Simulation summary

DFT-PBE run on BaCaHfSnO6 (I-4) (remark: doubtful: the cell and its end members may not have kept one structure) finished: energy of mixing ΔE_mix (reference states: BaCaHf2O6 and BaCaSn2O6, both in space group I-42m) = -11.63 meV atom⁻¹